DFT results

compound & space group & case & theory & remark & result & measured \\
\hline
HgBe6Te7 & I-4m2, No. 119 & - & r2SCAN meta-GGA & - & formation energy from the elements -0.40 eV atom⁻¹ & - \\
Li7Mg5Ni4Ag2 & Cm & - & r2SCAN meta-GGA & - & D(E) averaged from about 0.4 eV below to about 0.4 eV above EF 0.394 states/eV per atom & - \\
La2RhIn4Pb2 & I4/mmm & - & r2SCAN meta-GGA & - & c33 125.4 GPa; c44 21.84 GPa; Poisson's ratio νH in the Hill approximation 0.286; polycrystalline P-wave velocity 3.528 km/s; isotropic aggregate VS 1.933 km/s; Debye temperature derived from elastic moduli 213.8 K & - \\
C4H10F4GeS2 & P21/c, No. 14 & - & HSE06+D3(BJ) & - & me* 3.00 m_0 & - \\
PbHgSe2 & Pmc21 & - & GGA-PBEsol & - & reciprocal of the direction-averaged inverse hole effective mass 0.528 m_0; median energy of optical transitions 3.287 eV & - \\
Cs3H2F & Cmmm & - & M06-SX & doubtful: it includes the strain energy of another functional's geometry & energy per atom referenced to the I4/mmm atomic arrangement 1.108 meV per atom & - \\
BI3 & P63/m, No. 176 & at 8 GPa & DFT-LDA & - & volume per atom 25.8 Å³/atom & - \\
SiGeSb2Se6 & R-3, No. 148 & R-3 order with 0% unlike pairs & BEEF-vdW & - & formation energy from the elements -0.30 eV atom⁻¹ & - \\
ringwoodite (Mg2SiO4) & - & - & PBE0 & - & computed band gap 7.66 eV & Mg2SiO4 (forsterite, Pnma): band gap = 7.8 eV \\
Rh2Cu7 & Fmmm & - & HSE06 hybrid DFT & - & computed band gap 0.00 eV & - \\
Ag2PdAuSn2 & P4/nmm & on the lattice of Cu2PdAuSn2 & HSEsol & - & computed band gap 0.00 eV & - \\
FrCrTe2 & R-3m & on the lattice of FrCrSe2 & HSE06 hybrid DFT & - & VRH shear modulus G 34.20 GPa; Young's modulus (Voigt–Reuss–Hill average) 90.02 GPa; c11 123.7 GPa; c12 47.17 GPa; c13 65.41 GPa; c33 136.4 GPa & - \\
C18H8N4O2 & C2/m, No. 12 & at 2 GPa & rVV10 & - & lowest optical phonon frequency at Γ (imaginary shown as negative) 61.46 1/cm & - \\
DyIrInGa4 & P4/mmm, No. 123 & - & GGA-PBEsol & - & volume per atom 18.5 Å³/atom & - \\
Nb5Pb & Cmmm, No. 65 & +1% biaxial strain in the (010) plane & DFT-LDA & - & D(E) averaged from about 0.2 eV below to about 0.2 eV above EF 0.877 states/eV per atom & - \\
SO3 & P-421c, No. 114 & at 2 GPa & r2SCAN+D3(BJ) & - & lattice parameter along the a axis 9.003 angstrom; unit-cell parameter c 4.718 angstrom; mass per unit volume 2.781 g/cm³; mean nearest-neighbor separation 1.453 angstrom; minimum first-shell distance around O 1.396 angstrom; maximum distance from O to its first-shell neighbors 1.635 angstrom & SO3 (phase not stated) at ambient pressure: density = 2.285 g/cm³ (195 K) \\